First-principles data

AgF (P63/mmc), -1.2% biaxial strain in the (0001) plane
functional: DFT (r2SCAN)
remark: without LO-TO splitting
highest phonon wavenumber at q = 0 (without LO–TO splitting): 347 1/cm

monoclinic La4NiPt3Zn2 (Cm)
functional: DFT (r2SCAN)
electronic density of states near the Fermi level (within about 0.4 eV): 0.693 states/eV per atom
arithmetic mean of the Voigt and Reuss shear moduli: 25.25 GPa
E_VRH: 69.36 GPa
highest phonon frequency at q = 0 for the cell used in the calculation: 179.5 1/cm
E_mix (ref. La2Ni2Zn and La2Pt2Zn, both Immm): -3.389 meV/atom
ν (Hill average): 0.373